First-principles data

[TASK] TiNi2Cu (space group Pmmn), with the a axis shorter than b (remark: not checked against measurements): product ρλ of resistivity and mean free path (constant mean free path, along a) = 9.12 ×10⁻¹⁶ Ω m², product ρλ of resistivity and mean free path (constant mean free path, along b) = 10.0 ×10⁻¹⁶ Ω m², product ρλ of resistivity and mean free path (constant mean free path, along c) = 22.2 ×10⁻¹⁶ Ω m², product ρλ of resistivity and mean free path (constant mean free path, averaged over directions) = 11.8 ×10⁻¹⁶ Ω m²
[DFT (PBEsol)] Cu2LiSi (space group Fm-3m), r2SCAN-relaxed structure: product ρλ of resistivity and mean free path (constant mean free path) = 9.07 ×10⁻¹⁶ Ω m²
[HSE06 hybrid DFT] C14 Be2Mo, r2SCAN-relaxed structure: product ρλ of resistivity and mean free path (constant mean free path, along a) = 19.5 ×10⁻¹⁶ Ω m², product ρλ of resistivity and mean free path (constant mean free path, along c) = 12.3 ×10⁻¹⁶ Ω m², product ρλ of resistivity and mean free path (constant mean free path, from the conductivity's mean over directions) = 16.3 ×10⁻¹⁶ Ω m²
[DFT (PBEsol)] Zn7Ta6 (space group R-3m), r2SCAN-relaxed structure: product ρλ of resistivity and mean free path (constant mean free path, along a) = 33.2 ×10⁻¹⁶ Ω m², product ρλ of resistivity and mean free path (constant mean free path, along c) = 22.1 ×10⁻¹⁶ Ω m², product ρλ of resistivity and mean free path (constant mean free path, from the conductivity's mean over directions) = 28.5 ×10⁻¹⁶ Ω m²